Calculated properties

With HSE06 (partly with r2SCAN force constants) + T-matrix and Boltzmann transport, we obtain for F on Sb's site in zinc-blende GaSb in F-43m (neutral, F relaxed off the site, like an interstitial beside a vacancy, 1e20 defects/cm³) (remark: the same calculation in r2SCAN missed its lab check; from a small supercell, whose images affect the defect strongly) a mean defect scattering rate of 0.5 THz phonons of 0.32 ns⁻¹, a mean defect scattering rate of 1 THz phonons of 7.1 ns⁻¹, a mean defect scattering rate of 1.5 THz phonons of 52 ns⁻¹, a mean defect scattering rate of 2 THz phonons of 82 ns⁻¹ and a mean defect scattering rate of 3 THz phonons of 120 ns⁻¹.

With r2SCAN + T-matrix and Boltzmann transport, we obtain for Mg at the Zn position in IGZO in #160 (modeled as ordered, uncharged defects at 1E20/cm³) (remark: this method missed its lab check; the real, disordered material conducts heat much less well) a mean defect scattering rate of 0.5 THz phonons of 0.0026 ns⁻¹, a mean defect scattering rate of 1 THz phonons of 0.044 ns⁻¹, a mean defect scattering rate of 1.5 THz phonons of 0.25 ns⁻¹, a mean defect scattering rate of 2 THz phonons of 0.86 ns⁻¹, a mean defect scattering rate of 3 THz phonons of 12 ns⁻¹ and a mean defect scattering rate of 4 THz phonons of 23 ns⁻¹.

With HSE06 (partly with r2SCAN force constants) + T-matrix and Boltzmann transport, we obtain for P on O's site in wurtzite ZnO in P63mc (neutral, 1 unpaired electron, 1e20 defects/cm³) (remark: the same calculation in r2SCAN missed its lab check; leaves out scattering by the defect's spin or reorientation; the change in the bonds probably reaches beyond the atoms calculated) a mean defect scattering rate of 1.5 THz phonons of 21 ns⁻¹, a mean defect scattering rate of 2 THz phonons of 81 ns⁻¹, a mean defect scattering rate of 3 THz phonons of 80 ns⁻¹ and a mean defect scattering rate of 4 THz phonons of 62 ns⁻¹.

Calculations on K at the In position in c-diindium trioxide (In position of site symmetry S₆, defect charge -2, defect density 1E20/cm³, electron-phonon scattering not included) with PBEsol (partly with r2SCAN force constants) + T-matrix and Boltzmann transport (remark: the same calculation in r2SCAN missed its lab check on dopants that give free carriers; the defect's scattering is probably a little low; rough, as an atom is too loosely held to be harmonic) yield a mean defect scattering rate of 0.5 THz phonons of 0.045 ns⁻¹, a mean defect scattering rate of 1 THz phonons of 0.60 ns⁻¹, a mean defect scattering rate of 1.5 THz phonons of 3.0 ns⁻¹, a mean defect scattering rate of 2 THz phonons of 41 ns⁻¹, a mean defect scattering rate of 3 THz phonons of 42 ns⁻¹ and a mean defect scattering rate of 4 THz phonons of 39 ns⁻¹.

Calculations on a substitutional Ir impurity in diamond cubic elemental silicon in #227 (charge +1, defect conc. 1E20 cm-3, w/o free-carrier scattering) with HSE06 (partly with r2SCAN force constants) + T-matrix and Boltzmann transport (remark: the same calculation in r2SCAN missed its lab check on dopants that give free carriers; from a small supercell, whose images affect the defect strongly) yield a mean defect scattering rate of 1 THz phonons of 1.3 ns⁻¹, a mean defect scattering rate of 1.5 THz phonons of 13 ns⁻¹, a mean defect scattering rate of 2 THz phonons of 230 ns⁻¹, a mean defect scattering rate of 3 THz phonons of 95 ns⁻¹, a mean defect scattering rate of 4 THz phonons of 82 ns⁻¹ and a mean defect scattering rate of 6 THz phonons of 92 ns⁻¹.

With PBEsol (partly with r2SCAN force constants) + T-matrix and Boltzmann transport, we obtain for a Ni interstitial defect in cubic boron monoarsenide in #216 (uncharged defects, concentration 1×10^20 cm^-3) (remark: the same calculation in r2SCAN missed its lab check) a mean defect scattering rate of 1.5 THz phonons of 3.8 ns⁻¹, a mean defect scattering rate of 2 THz phonons of 430 ns⁻¹, a mean defect scattering rate of 3 THz phonons of 17 ns⁻¹, a mean defect scattering rate of 4 THz phonons of 21 ns⁻¹, a mean defect scattering rate of 6 THz phonons of 26 ns⁻¹ and a mean defect scattering rate of 8 THz phonons of 29 ns⁻¹.

With PBEsol (partly with r2SCAN force constants) + T-matrix and Boltzmann transport, we obtain for Sn at the Si position in zinc-blende Ge₀.₅Si₀.₅ (modeled as ordered, uncharged defects at 1E20/cm³) (remark: the same calculation in r2SCAN missed its lab check; the real, disordered material conducts heat much less well) a mean defect scattering rate of 0.5 THz phonons of 0.022 ns⁻¹, a mean defect scattering rate of 1 THz phonons of 0.53 ns⁻¹, a mean defect scattering rate of 1.5 THz phonons of 8.0 ns⁻¹, a mean defect scattering rate of 2 THz phonons of 160 ns⁻¹, a mean defect scattering rate of 3 THz phonons of 41 ns⁻¹ and a mean defect scattering rate of 4 THz phonons of 38 ns⁻¹.

With r2SCAN + T-matrix and Boltzmann transport, we obtain for Sb at the Al position in sapphire (aluminum(III) oxide) (uncharged defects, concentration 1×10^20 cm^-3) (remark: this method missed its lab check) a mean defect scattering rate of 2 THz phonons of 2.2 ns⁻¹, a mean defect scattering rate of 3 THz phonons of 29 ns⁻¹, a mean defect scattering rate of 4 THz phonons of 440 ns⁻¹, a mean defect scattering rate of 6 THz phonons of 120 ns⁻¹, a mean defect scattering rate of 8 THz phonons of 140 ns⁻¹ and a mean defect scattering rate of 12 THz phonons of 200 ns⁻¹.

With PBEsol (partly with r2SCAN force constants) + T-matrix and Boltzmann transport, we obtain for Ge at the C position in 3C-carborundum in #216 (defect charge +2, spin moment 2 μB, concentration 1·10²⁰ cm⁻³, neglecting scattering by free electrons and holes) (remark: the same calculation in r2SCAN missed its lab check on dopants that give free carriers; the defect's scattering is probably a little low; leaves out scattering by the defect's spin or reorientation; rough, as its electronic state depends on the k-points) a mean defect scattering rate of 2 THz phonons of 0.97 ns⁻¹, a mean defect scattering rate of 3 THz phonons of 10 ns⁻¹, a mean defect scattering rate of 4 THz phonons of 260 ns⁻¹, a mean defect scattering rate of 6 THz phonons of 130 ns⁻¹, a mean defect scattering rate of 8 THz phonons of 170 ns⁻¹ and a mean defect scattering rate of 12 THz phonons of 150 ns⁻¹.

With HSE06 (partly with r2SCAN force constants) + T-matrix and Boltzmann transport, we obtain for a H interstitial defect in wurtzite beryllium monoxide in #186 (charge +1, defect conc. 1E20 cm-3, w/o free-carrier scattering) (remark: the same calculation in r2SCAN missed its lab check on dopants that give free carriers; the defect's scattering is probably a little low; rough, as an atom is too loosely held to be harmonic) a mean defect scattering rate of 3 THz phonons of 12 ns⁻¹, a mean defect scattering rate of 4 THz phonons of 150 ns⁻¹, a mean defect scattering rate of 6 THz phonons of 160 ns⁻¹, a mean defect scattering rate of 8 THz phonons of 57 ns⁻¹, a mean defect scattering rate of 12 THz phonons of 82 ns⁻¹ and a mean defect scattering rate of 16 THz phonons of 130 ns⁻¹.

With PBEsol (partly with r2SCAN force constants) + T-matrix and Boltzmann transport, we obtain for Bi at the As position in ZB gallium monoarsenide (uncharged defects, concentration 1×10^20 cm^-3) (remark: the same calculation in r2SCAN missed its lab check) a mean defect scattering rate of 0.5 THz phonons of 0.066 ns⁻¹, a mean defect scattering rate of 1 THz phonons of 2.8 ns⁻¹, a mean defect scattering rate of 1.5 THz phonons of 140 ns⁻¹, a mean defect scattering rate of 2 THz phonons of 48 ns⁻¹, a mean defect scattering rate of 3 THz phonons of 41 ns⁻¹ and a mean defect scattering rate of 4 THz phonons of 16 ns⁻¹.

With HSE06 (partly with r2SCAN force constants) + T-matrix and Boltzmann transport, we obtain for Br at the N position in wurtzite aluminium nitride in #186 (charge +2, defect conc. 1E20 cm-3, w/o free-carrier scattering) (remark: the same calculation in r2SCAN missed its lab check on dopants that give free carriers; the defect's scattering is probably a little low) a mean defect scattering rate of 2 THz phonons of 1.3 ns⁻¹, a mean defect scattering rate of 3 THz phonons of 16 ns⁻¹, a mean defect scattering rate of 4 THz phonons of 300 ns⁻¹, a mean defect scattering rate of 6 THz phonons of 100 ns⁻¹, a mean defect scattering rate of 8 THz phonons of 150 ns⁻¹ and a mean defect scattering rate of 12 THz phonons of 140 ns⁻¹.